Calculated properties

Compound	Space group	Functional	Result
MoRe$_3$	P6$_3$/mmc	MACE-MPA-0 (machine-learned potential)	energy relative to the Pmm2 structure -6.84 meV/atom
B$_2$NP	P$\bar{6}$m2	DFT (LDA)	lowest optical phonon at the zone centre (negative if imaginary) -214.3 cm⁻¹